crystal  case  method  remark  result
trimethylaluminum on Si(100)(2×1) with each dimer atom capped by one F  molecular adsorbate, areal density 0.85 nm⁻²  RPA@PBEsol//r2SCAN+rVV10  not checked against measurements; counts from the monomer, though the vapour can be largely dimers; at best metastable, as a reacted form is lower in r2SCAN+rVV10  adsorption energy (negative if bound) -0.37 eV
H<sub>2</sub>O on the mixed cobalt/silicon-terminated CoSi (100) surface  -  r2SCAN+rVV10//rev-vdW-DF2  the same calculation in rev-vdW-DF2 missed its lab check; the slab's lower magnetic state isn't used  adsorption energy (negative if bound) -0.85 eV
coincidence interface of Al(111) with Ti(0001)  13:12 coincidence cell, rotation angle 16.1°, Ti strained by 0.2% and 0.2%  r2SCAN  an idealized interface; a lower structure may exist; the misfit has moved into the conductor  lowest formation energy of an interfacial Al vacancy (against bulk Al) 0.53 eV; lowest formation energy of an interfacial Al interstitial (against bulk Al) 0.1 eV
gas-phase reaction Zr(OtBu)4 + NH3 → Zr(NH2)(OtBu)3 + tBuOH  -  ωB97M(2)//PBE0-D3(BJ)  not checked against measurements; the saddle lies below the separated products; the barrier from the reactants' complex may be much higher  activation enthalpy at 298 K (one step, from separated reactants) 39.0 kJ/mol